First-principles data

* Rb₂RuCl₅Br (space group I4mm): GGA-PBEsol polycrystalline transverse sound velocity 1.397 km s⁻¹, θD from the mean sound velocity 154.4 K
* ordered In₀.₅Ga₀.₂₅Al₀.₂₅Te (space group I4̄2m), Te_Ga⁰, 32-atom cell: GGA-PBEsol mean outward NN displacement Δr around the defect 0.287 angstrom, largest atomic shift in the host crystal 0.325 angstrom